Calculated properties

crystal; case; functional; remark; stable charge across the gap of In0.5Ga0.5As [e]
V_As–N complex near the Al₂O₃/cation-terminated In₀.₅Ga₀.₅As(001) interface; 2.0 Å beneath interface 1 in In₀.₅Ga₀.₅As, upper cation-terminated (001) In₀.₅Ga₀.₅As–Al₂O₃ interface; HISS; "one site in one model; shallow levels aren't counted"; 0.00